DFT results

| crystal | space group | functional | result |
|---|---|---|---|
| BaAg2SnS4 | I222 | the study of doping limits (r2SCAN+rVV10, against HSE06's band edges) | p-type doping limit above the valence-band top -0.89 eV; n-type doping limit below the conduction-band bottom 0.73 eV |
| orthorhombic BaCaSn | Pnma, no. 62 | the study of doping limits (r2SCAN, against HSE06's band edges) | p-type doping limit above the valence-band top -0.73 eV; n-type doping limit below the conduction-band bottom -0.84 eV |
| orthorhombic CaCuOCl | Cmcm, no. 63 | the study of doping limits (r2SCAN, against HSE06's band edges) | p-type doping limit above the valence-band top -0.20 eV; n-type doping limit below the conduction-band bottom 2.25 eV |
| orthorhombic Ba<sub>3</sub>AlP<sub>3</sub> | Cmce, no. 64 | the study of doping limits (r2SCAN+rVV10, against HSE06's band edges) | p-type doping limit above the valence-band top -0.08 eV; n-type doping limit below the conduction-band bottom -0.39 eV |
| Cs2SnI2Cl2 | Fmm2 | the study of doping limits (r2SCAN+rVV10, against HSE06's band edges) | p-type doping limit above the valence-band top -0.22 eV; n-type doping limit below the conduction-band bottom 1.01 eV |
| rhombohedral Ca<sub>2</sub>CuO<sub>2</sub>Cl | R-3m, no. 166 | the study of doping limits (r2SCAN, against HSE06's band edges) | p-type doping limit above the valence-band top 0.20 eV; n-type doping limit below the conduction-band bottom 1.81 eV |
| orthorhombic potassium metastannate | Pnma, no. 62 | the study of doping limits (r2SCAN, against HSE06's band edges) | p-type doping limit above the valence-band top 0.49 eV; n-type doping limit below the conduction-band bottom -0.45 eV |
| B8 magnesium telluride | - | the study of doping limits (r2SCAN+rVV10, against HSE06's band edges) | p-type doping limit above the valence-band top -0.38 eV; n-type doping limit below the conduction-band bottom -0.55 eV |
| schafarzikite-type zinc antimonite | - | the study of doping limits (r2SCAN, against HSE06's band edges) | p-type doping limit above the valence-band top 1.42 eV; n-type doping limit below the conduction-band bottom 0.37 eV |
| hexagonal NaBaSb | P-62m, no. 189 | the study of doping limits (r2SCAN+rVV10, against HSE06's band edges) | p-type doping limit above the valence-band top -0.71 eV; n-type doping limit below the conduction-band bottom -0.60 eV |
| hexagonal copper(I) tetrathiophosphate | P6<sub>3</sub>mc, no. 186 | the study of doping limits (r2SCAN, against HSE06's band edges) | p-type doping limit above the valence-band top -1.20 eV; n-type doping limit below the conduction-band bottom 0.50 eV |
| rhombohedral KYS<sub>2</sub> | R-3m, no. 166 | the study of doping limits (r2SCAN+rVV10, against HSE06's band edges) | p-type doping limit above the valence-band top 0.24 eV; n-type doping limit below the conduction-band bottom -0.74 eV |
| monoclinic Ca<sub>2</sub>Ag<sub>3</sub>TaO<sub>6</sub> | C2/m, no. 12 | the study of doping limits (r2SCAN, against HSE06's band edges) | p-type doping limit above the valence-band top 0.01 eV; n-type doping limit below the conduction-band bottom 1.00 eV |
| orthorhombic SrSc<sub>2</sub>Se<sub>4</sub> | Pnma, no. 62 | the study of doping limits (r2SCAN+rVV10, against HSE06's band edges) | p-type doping limit above the valence-band top -0.73 eV; n-type doping limit below the conduction-band bottom -0.46 eV |
| monoclinic LiLa<sub>2</sub>NbO<sub>6</sub> | P2<sub>1</sub>/c, no. 14 | the study of doping limits (r2SCAN, against HSE06's band edges) | p-type doping limit above the valence-band top 1.76 eV; n-type doping limit below the conduction-band bottom 0.76 eV |
| tetragonal Ba<sub>3</sub>BN<sub>3</sub> | P4/mmm, no. 123 | the study of doping limits (r2SCAN, against HSE06's band edges) | p-type doping limit above the valence-band top 0.47 eV; n-type doping limit below the conduction-band bottom -0.14 eV |
| rhombohedral Ca<sub>2</sub>AsI | R-3m, no. 166 | the study of doping limits (r2SCAN+rVV10, against HSE06's band edges) | p-type doping limit above the valence-band top 0.22 eV; n-type doping limit below the conduction-band bottom -0.39 eV; lower doping limit -0.39 eV |
| tetragonal Sr<sub>3</sub>BN<sub>3</sub> | P4/mmm, no. 123 | the study of doping limits (r2SCAN, against HSE06's band edges) | p-type doping limit above the valence-band top -0.12 eV; n-type doping limit below the conduction-band bottom -0.58 eV |
| tetragonal NaZnP | P4/nmm, no. 129 | the study of doping limits (r2SCAN+rVV10, against HSE06's band edges) | p-type doping limit above the valence-band top -0.69 eV; n-type doping limit below the conduction-band bottom 0.48 eV |
| chalcopyrite cadmium silicon diarsenide | - | the study of doping limits (r2SCAN+rVV10, against HSE06's band edges) | p-type doping limit above the valence-band top -0.37 eV; n-type doping limit below the conduction-band bottom 0.12 eV |
| monoclinic ordered CuIn<sub>0.5</sub>Al<sub>0.5</sub>O<sub>2</sub> | C2/c, no. 15 | the study of doping limits (r2SCAN, against HSE06's band edges) | p-type doping limit above the valence-band top -0.48 eV; n-type doping limit below the conduction-band bottom 0.72 eV |
| monoclinic Cu<sub>2</sub>ZnSiO<sub>4</sub> | C2/c, no. 15 | the study of doping limits (r2SCAN, against HSE06's band edges) | p-type doping limit above the valence-band top -0.37 eV; n-type doping limit below the conduction-band bottom 1.35 eV |